Simulation summary

When the (001) surface of Zn$_{2}$Au$_{5}$ [C2/c, no. 15] (3.7 Å film) is calculated with hybrid DFT (HSE06) (remark: doubtful: it includes the strain energy of another functional's geometry), the surface energy is 0.92 J/m².
We ran DFT (r2SCAN) on a neutral scandium monovacancy (site 1 of 2) in Sc$_{2}$H$_{2}$ClBr$_{3}$ [P3m1, no. 156] (32-atom cell) and found that its calculated gap between filled and empty levels is 0.975 eV.
We ran DFT (PBEsol) on ZrRhAu [I4mm] and found that its volume is 17.2 Å³ per atom.
We ran hybrid DFT (HSE06) on ordered SrNiSn$_{0.5}$Si$_{1.25}$Ge$_{0.25}$ [Cm, no. 8] (remark: doubtful: it includes the strain energy of another functional's geometry) and found that its energy of mixing from Sr2Ni2SnSi3 and Sr2Ni2SnGe3 in the Cm structure is -2.364 meV/atom.
When silicon incorporated on the titanium sublattice in Ni$_{4}$Ti$_{3}$ [R-3, no. 148] (1 in 12) is calculated with hybrid DFT (HSE06), the density of states within about 0.4 eV of the Fermi level is 0.453 states/eV per atom.
We ran hybrid DFT (HSE06) on Ag$_{3}$Ni$_{3}$CoRu [P1, no. 1] (remark: doubtful: it includes the strain energy of another functional's geometry) and found that its energy of mixing from RuCo4Ag3 and RuNi4Ag3 in the Cm structure is -3.570 meV/atom.
We ran hybrid DFT (HSE06) on the (110) surface of SnCuRhMg [F-43m, no. 216] (4.4 Å film) and found that its calculated band gap is 0.00 eV.
We ran DFT (r2SCAN) on Au$_{2}$Ca$_{4}$Ge [R-3m, no. 166] and found that its density of states within about 0.2 eV of the Fermi level is 0.291 states/eV per atom.
When a neutral native titanium interstitial in TiLiRb$_{2}$Cl$_{6}$ [P-3m1, no. 164] (30-atom cell, from the pure elements) is calculated with DFT (PBEsol), the defect formation energy is 1.43 eV.
When BaSr2Pb2Nb4O15 [P3m1] is calculated with hybrid DFT (HSE06), the volume is 13.6 Å³ per atom.
When SnAg$_{4}$Au$_{4}$ [I4/mmm, no. 139] is calculated with PET-OMat-S (machine-learned potential), the energy of formation is -0.07 eV per atom.
We ran DFT (PBEsol) on a neutral barium monovacancy in ZnBaO$_{2}$ [Cmcm, no. 63] (32-atom cell, from the pure elements) (remark: doubtful) and found that its defect formation energy is 7.13 eV.
When the (100) surface of MgSe$_{2}$ [C2/m, no. 12] (9.2 Å film) is calculated with hybrid DFT (HSE06) (remark: doubtful: it includes the strain energy of another functional's geometry), the surface energy is 0.28 J/m².
When CoSc$_{2}$Si$_{2}$ [P4/mbm, no. 127] is calculated with DFT (r2SCAN), the density of states within about 0.2 eV of the Fermi level is 0.690 states/eV per atom.
We ran r²SCAN+SOC on Pd$_{2}$P [Cmc2$_{1}$, no. 36] (remark: doubtful: it includes the strain energy of another functional's geometry) and found that its energy of formation is -0.44 eV per atom.
When Mn6Co2Al7Ge [Amm2] (close pair) is calculated with DFT (r2SCAN), the density of states within about 0.4 eV of the Fermi level is 0.474 states/eV per atom, the spin polarisation near the Fermi level is -20.42 %, the net spin moment of the cell is 31.96 μB, the largest spin moment on one atom is 2.958 μB and the interaction energy of the pair (negative for attraction) is 0.264 eV.
We ran MS-B86bl on Pd2Sn2Te7Se [P1] (remark: doubtful: it includes the strain energy of another functional's geometry) and found that its energy of formation is -0.17 eV per atom.
We ran DFT (r2SCAN) on a (110) film of MnBiO4 (about 8 Å thick (on the ordered crystal's own axes)) and found that its work function is 6.10 eV.
When LaRu2P2 [I4/mmm] is calculated with DFT-LDA, the density of states within about 0.2 eV of the Fermi level is 0.508 states/eV per atom.
When As substituting for Sn in SnSb2Te4 [R-3m] (1 in 4) is calculated with optB86b-vdW, the calculated gap between filled and empty levels is 0.000 eV.
We ran DFT (PBEsol) on platinum incorporated on the palladium sublattice in PdV$_{7}$ [I4/mmm, no. 139] (1 in 4) and found that its substitution energy is -1.21 eV.
We ran vdW-DF3-opt1 on the (100) surface of HfNi2B2 [I4/mmm] (10.2 Å film) (remark: doubtful: it includes the strain energy of another functional's geometry) and found that its surface energy is 3.38 J/m².
We ran SevenNet-0 (machine-learned potential) on PdFeMn$_{2}$Ti$_{4}$ [I-4m2, no. 119] and found that its energy of mixing from Ti4Mn3Pd and Ti4Fe3Pd in the P4/mmm structure is -21.02 meV/atom.
We ran hybrid DFT (HSE06) on the (100) surface of AlGa$_{2}$N$_{2}$P [Imm2, no. 44] (5.1 Å film) and found that its calculated smallest direct gap is 2.464 eV.
We ran BEEF-vdW on germanium incorporated on the gallium sublattice (next to 1 Au and 2 Ga) in Ga$_{4}$Au$_{2}$Sc$_{3}$ [C2/m, no. 12] (1 in 16) (remark: doubtful: it includes the strain energy of another functional's geometry) and found that its substitution energy is 0.25 eV.
We ran DFT (PBEsol) on Cd$_{6}$Te$_{3}$S$_{2}$Se [Cm, no. 8] and found that its hole mass (harmonic mean over directions) is 0.170 m_e and its energy of mixing from Cd6S5Se and Cd6Te5Se in the Cm structure is 17.36 meV/atom.
We ran DFT (r2SCAN) on cobalt incorporated on the rhodium sublattice (12-fold site) in Rh$_{3}$YP [I4mm, no. 107] (1 in 15) and found that its lattice constant a is 3.945 Å, its lattice constant c is 10.38 Å, its mean distance from the doped site to its 2 nearest neighbours is 2.200 Å and its change in volume per atom is -1.071 %.
When the (100) surface of AlB$_{2}$P$_{2}$As [C2, no. 5] (5.1 Å film) is calculated with HSE12s+SOC, the ionization potential is 5.44 eV.
We ran DFT (PBEsol) on the (100) surface of HPN$_{2}$ [P2$_{1}$2$_{1}$2$_{1}$, no. 19] (7.0 Å film) and found that its calculated smallest direct gap is 2.034 eV.
When the (110) surface of Cu$_{2}$AgPt [P4/mmm, no. 123] (5.9 Å film) is calculated with DFT (PBEsol) (remark: doubtful), the density of states within about 0.2 eV of the Fermi level is 0.419 states/eV per atom.
We ran hybrid DFT (HSE06) on silicon incorporated on the manganese sublattice in Cu2Sb-type AlMnGe [P4/nmm, no. 129] (25% Si) and found that its density of states within about 0.4 eV of the Fermi level is 0.313 states/eV per atom, its spin polarisation near the Fermi level is -5.34 %, its net spin moment of the cell is 10.33 μB and its largest spin moment on one atom is 3.868 μB.
When mercury incorporated on the cadmium sublattice in ordered Mg$_{0.25}$Cd$_{0.5}$Zn$_{0.25}$O [C2/m, no. 12] (1 in 8) is calculated with PET-OMat-S (machine-learned potential), the substitution energy is 1.92 eV.